{"formula": "orthorhombic TaVO5", "sg": "Pnma", "case": "Ti_{V} defect, 1 in 4", "xc": "PBEsol", "remark": "doubtful", "total spin moment per cell [μB]": 0.089, "maximum local spin moment [μB]": 0.039}
{"formula": "wurtzite AlN", "sg": "P6_3mc", "case": "Ge_{Al} defect, under -0.5% of biaxial strain in the (0001) plane, 1 in 18", "xc": "PBE+D3(BJ)", "remark": "doubtful", "total spin moment per cell [μB]": 0.926}